Calculated properties

Task: estimate the DFT (r2SCAN) result for tetragonal Ir1 O4 Ta1 in I4$_{1}$md.
Answer: max. thickness-shear k² 2.8 %, maximum effective transverse piezoelectric coefficient e$_{31}$,f 0.97 C/m2 and largest piezoelectric energy harvesting (PEH) figure of merit 4.6 GPa